O2Zr (P42/nmc, No. 137) (sheared by +3% between the [100] and [001] axes) was studied in AM05, where its mean electronic dielectric constant ε_∞ equals 5.529 and its static refractive index n(0) averaged over directions equals 2.351. As measured, O2Zr (tetragonal, P42/nmc) has a refractive index of 2.05 (film, visible region, approximate). As measured, unstrained O2Zr (tetragonal, P42/nmc) has an electronic permittivity of 4.9 (orientation average). O2Si (P6322, No. 182) (sheared by +2.25% between the [11-20] and [1-100] axes) was studied in GGA-PBEsol (remark: doubtful: the cells may differ in a second way, such as a distortion that only some of them made, so their differences needn't come from the stated change), where its mean electronic dielectric constant ε_∞ equals 2.178. In the lab, unstrained O2Si (amorphous) shows an electronic permittivity of 2.15 (high-frequency dielectric constant). orthorhombic Mo2O8Zr (-1.6% (001) biaxial strain) was studied in GGA-PBEsol, where its mean electronic dielectric constant ε_∞ equals 3.800 and its static refractive index n(0) averaged over directions equals 1.949. Within GGA-PBEsol, CsMg2NaSb2 (P4mm, No. 99) (remark: doubtful) is found to have a mean electronic dielectric constant ε_∞ of 8.175 and a static refractive index n(0) averaged over directions of 2.859.